Simulation summary

[HSE06 + spin-orbit coupling] orthorhombic LaInO3 (lanthanum indate) (space group Imma), conduction-band electrons: Seebeck coefficient at 900 K and a carrier concentration of 1e+18 cm⁻³ = -528 μV/K, Seebeck coefficient at 900 K and a carrier concentration of 1e+19 cm⁻³ = -332 μV/K, Seebeck coefficient at 900 K and a carrier concentration of 1e+20 cm⁻³ = -150 μV/K
[HSE06 + spin-orbit coupling] WMoO6 (space group R3m), electrons: Seebeck coefficient at 900 K and a carrier concentration of 1e+18 cm⁻³ = -760 μV/K, Seebeck coefficient at 900 K and a carrier concentration of 1e+19 cm⁻³ = -562 μV/K, Seebeck coefficient at 900 K and a carrier concentration of 1e+20 cm⁻³ = -365 μV/K, Seebeck coefficient at 900 K and a carrier concentration of 1e+21 cm⁻³ = -188 μV/K
[HSE06 + spin-orbit coupling] TaVO5 (space group P4/n), holes: Seebeck coefficient at 900 K and a carrier concentration of 1e+18 cm⁻³ = 835 μV/K, Seebeck coefficient at 900 K and a carrier concentration of 1e+19 cm⁻³ = 637 μV/K, Seebeck coefficient at 900 K and a carrier concentration of 1e+20 cm⁻³ = 439 μV/K, Seebeck coefficient at 900 K and a carrier concentration of 1e+21 cm⁻³ = 241 μV/K
[HSE06 + spin-orbit coupling] In2Te2S (space group Imm2), holes: Seebeck coefficient at 900 K and a carrier concentration of 1e+18 cm⁻³ = 643 μV/K, Seebeck coefficient at 900 K and a carrier concentration of 1e+19 cm⁻³ = 447 μV/K, Seebeck coefficient at 900 K and a carrier concentration of 1e+20 cm⁻³ = 266 μV/K, Seebeck coefficient at 900 K and a carrier concentration of 1e+21 cm⁻³ = 133 μV/K
[r2SCAN + spin-orbit coupling] cubic GaIrMgTi (space group F-43m), conduction-band electrons (remark: The undoped crystal's own electrons and holes change the coefficient by 10 μV/K or more up to 10¹⁹ per cm³ at 900 K, and the second set's often at heavier doping and lower temperature too. Those values hang on the gap, and on giving electrons and holes the same relaxation time. HSE06 gives these bands a gap of 1.49 eV): Seebeck coefficient at 900 K and a carrier concentration of 1e+18 cm⁻³ = -75 μV/K, Seebeck coefficient at 900 K and a carrier concentration of 1e+19 cm⁻³ = -673 μV/K, Seebeck coefficient at 900 K and a carrier concentration of 1e+20 cm⁻³ = -510 μV/K, Seebeck coefficient at 900 K and a carrier concentration of 1e+21 cm⁻³ = -314 μV/K
[HSE06 + spin-orbit coupling] monoclinic Ca6Se5Te (space group C2/m), valence-band holes: Seebeck coefficient at 900 K and a carrier concentration of 1e+18 cm⁻³ = 624 μV/K, Seebeck coefficient at 900 K and a carrier concentration of 1e+19 cm⁻³ = 427 μV/K, Seebeck coefficient at 900 K and a carrier concentration of 1e+20 cm⁻³ = 235 μV/K, Seebeck coefficient at 900 K and a carrier concentration of 1e+21 cm⁻³ = 83 μV/K
[r2SCAN + spin-orbit coupling] orthorhombic Al2SSe2 (space group Imm2), valence-band holes: Seebeck coefficient at 900 K and a carrier concentration of 1e+18 cm⁻³ = 724 μV/K, Seebeck coefficient at 900 K and a carrier concentration of 1e+19 cm⁻³ = 525 μV/K, Seebeck coefficient at 900 K and a carrier concentration of 1e+20 cm⁻³ = 328 μV/K, Seebeck coefficient at 900 K and a carrier concentration of 1e+21 cm⁻³ = 139 μV/K
[HSE06 + spin-orbit coupling] monoclinic F5YZn (space group C2/c), valence-band holes: Seebeck coefficient at 900 K and a carrier concentration of 1e+18 cm⁻³ = 761 μV/K, Seebeck coefficient at 900 K and a carrier concentration of 1e+19 cm⁻³ = 563 μV/K, Seebeck coefficient at 900 K and a carrier concentration of 1e+20 cm⁻³ = 364 μV/K, Seebeck coefficient at 900 K and a carrier concentration of 1e+21 cm⁻³ = 164 μV/K